MS0 gives O₃PbZr in No. 8 an E_f of -2.63 eV atom⁻¹.

DFT (PBEsol) gives Ba₃O₂P₂Se₆ in No. 164 a lowest optical phonon frequency at Γ (imaginary shown as negative) of -37.01 cm⁻¹.